Calculations on the tantalum-lanthanum pair (Ta<sub>Hf</sub>–La<sub>Hf</sub>) in monoclinic hafnium(IV) oxide in P2<sub>1</sub>/c (charge +1, spin 1/2, about C1 symmetry, nucleus: Hf with 7 O at 2.03 to 2.28 Å, 3.89 Å from the atom with the most spin) with r2SCAN on HSE06 geometries yield an integrated spin magnetization in the atom's Voronoi volume of 0.004 electrons.